formula  symmetry  case  theory  result
SrBi2O4  R-3m  electrons  HSE06+SOC  Seebeck coefficient at 600 K and a carrier concentration of 1e+18 cm⁻³ -763 uV/K; Seebeck coefficient at 600 K and a carrier concentration of 1e+19 cm⁻³ -565 uV/K; Seebeck coefficient at 600 K and a carrier concentration of 1e+20 cm⁻³ -366 uV/K; Seebeck coefficient at 600 K and a carrier concentration of 1e+21 cm⁻³ -168 uV/K
Al2O6W  P42/mnm, tetragonal  at 300 K  r2SCAN  third-order anharmonic force in classically sampled thermal configurations as a percent of the harmonic force 13; percent of heat-carrying phonon scattering due to four-phonon processes 3; percent of lattice heat conduction due to interband phonon tunneling 4